We ran DFT-HSE06 on a Co interstitial defect in cubic zinc sulfide (remark: a lower state may be missing; this method missed its lab check) and found that its maximum stable charge state is 2 e and its lowest thermodynamically stable charge state is 0.00 e.

When Al on Sc's site in cubic Sc2O3 [Ia-3] (on the 8a site with 6 O neighbours at a mean 2.12 Å) is calculated with r2SCAN with HSE06 band edges, the maximum stable charge state is 2 e.

When Sc on B's site in BN [F-43m] is calculated with DD-RSH-CAM, the maximum stable charge state is 1 e and the lowest thermodynamically stable charge state is 0.00 e.

When Ce incorporated on the Mo sublattice in 3R-molybdenum disulfide is calculated with DFT-HSE06 (remark: a lower state may be missing; a further charge may be stable; not checked against measurements), the maximum stable charge state is 0.00 e.

We ran r2SCAN with HSE06 band edges on Ca incorporated on the Al sublattice in Al8SbAs7 [F-43m] (an ordered alloy, on the 16e site with 4 As neighbours at a mean 2.48 Å) (remark: this method missed its lab check) and found that its maximum stable charge state is 0.00 e and its lowest thermodynamically stable charge state is -1 e.

When Zn on Sb's site in stibnite Sb2S3 [Pnma] (on the 4c site with 6 S neighbours at a mean 2.84 Å) is calculated with DFT-HSE06 (remark: not checked against measurements), the maximum stable charge state is 1 e and the lowest thermodynamically stable charge state is -1 e.

We ran DD-RSH-CAM on As on Te's site in zinc-blende CdTe [F-43m] (remark: a lower state may be missing; a charge may not be stable; a further charge may be stable; this method missed its lab check) and found that its maximum stable charge state is 1 e.

We ran DFT-HSE06 on Ir incorporated on the Cd sublattice in Mg3CdTe4 [P-43m] (an ordered alloy) (remark: a charge may not be stable) and found that its maximum stable charge state is 2 e.

We ran DFT-HSE06 on Sc on Pb's site in galena (PbS) [Fm-3m] (remark: a further charge may be stable; this method missed its lab check) and found that its maximum stable charge state is 1 e and its lowest thermodynamically stable charge state is 0.00 e.

When interstitial Co in HfSiO4 [I41/amd] is calculated with r2SCAN with HSE06 band edges (remark: a lower state may be missing; a further charge may be stable), the maximum stable charge state is 3 e and the lowest thermodynamically stable charge state is -3 e.

We ran DFT-HSE06 on a Pd interstitial defect in GaAl3P4 [P-43m] (an ordered alloy) (remark: a lower state may be missing; a further charge may be stable; a charge may not be stable; this method missed its lab check) and found that its maximum stable charge state is 1 e and its lowest thermodynamically stable charge state is 0.00 e.

We ran r2SCAN+rVV10 with HSE06 band edges on a Li interstitial defect in rhombohedral bismuth telluride [R-3m] (remark: a lower state may be missing; this method missed its lab check) and found that its maximum stable charge state is 1 e and its lowest thermodynamically stable charge state is 0.00 e.

When Bi incorporated on the Ti sublattice in tetragonal perovskite barium titanate is calculated with r2SCAN with HSE06 band edges (remark: the perfect host is probably unstable at 0 K; this method missed its lab check), the maximum stable charge state is 1 e and the lowest thermodynamically stable charge state is -1 e.

When Cr incorporated on the Al sublattice in Ga3AlP4 [P-43m] (an ordered alloy) is calculated with DFT-HSE06 (remark: this method missed its lab check), the maximum stable charge state is 1 e.

When Pb incorporated on the Bi sublattice in BiSbTe3 [P2/m] (an ordered alloy) is calculated with DD-RSH-CAM (remark: this method missed its lab check), the maximum stable charge state is 0.00 e and the lowest thermodynamically stable charge state is -1 e.

When Ba incorporated on the Al sublattice in Al2SbAs [P-4m2] (an ordered alloy) is calculated with r2SCAN+rVV10 with HSE06 band edges (remark: this method missed its lab check), the maximum stable charge state is 1 e and the lowest thermodynamically stable charge state is -1 e.